Simulation summary

r²SCAN gives an extra Li atom in hydrogenated amorphous silicon carbonitride (SiCN:H) with 21% H (charge 0, mean over cells' lowest sites) (remark: this method missed its lab check; the glass is a bond-switching model; the guest binds to a flaw of the glass in some cells; charge or spin leaves the guest in some cells) a distance from Li to its nearest atom of 1.95 Å.
r²SCAN predicts that an extra Li atom in amorphous ZnSnO3 (charge +1, mean over cells' lowest sites) (remark: this method missed its lab check; a learned potential made the glass) has a distance from Li to its nearest atom of 1.91 Å.
r²SCAN predicts that an extra Li atom in phosphosilicate glass with one P to eight Si (net charge +1, mean of per-cell minimum-energy sites) (remark: this method missed its lab check; the glass is a bond-switching model) has a distance from Li to its nearest atom of 1.82 Å.
r²SCAN predicts that interstitial Li in amorphous SiBCN containing 8% H (net charge +1, mean of per-cell minimum-energy sites) (remark: this method missed its lab check; the glass is a bond-switching model; the guest binds to a flaw of the glass in some cells) has a distance from Li to its nearest atom of 2.06 Å.
r²SCAN predicts that an extra Li atom in fluorosilicate glass (SiOF) with 7% F (charge +1, mean over cells' lowest sites) (remark: this method missed its lab check; the glass is a bond-switching model) has a distance from Li to its nearest atom of 1.94 Å.
r²SCAN gives Li substituting for Al at the unstable stacking fault for 1/6[11-2] slip on (111) in aluminum (Al) (Fm-3m) a distance from Li to its nearest atom (on the site nearest the fault plane) of 2.766 Å, a distance from Li to its nearest atom (far from the fault) of 2.814 Å and a relaxation volume (far from the fault) of 0.1 Å³.
r²SCAN gives Li_i at the ⟨c⟩ screw threading dislocation core in gallium nitride (GaN) (P6₃mc) (Burgers vector b = [0001], ξ ∥ [0001], most stable core structure found, defect spacing of 10.4 Å along the dislocation line) a distance from Li to its nearest atom (in the bulk, charge +1) of 1.95 Å and a Löwdin charge of Li (in the bulk, charge +1) of 0.83 e.